First-principles data

formula; space group; case; theory; longest Mo–neighbour distance in the first coordination sphere [Å]; strain perpendicular to the (010) plane [%]
orthorhombic WMo₂NbSe₈; Pmm2; +1.5% biaxial strain parallel to (010); r²SCAN+D3(BJ); 2.553; -0.620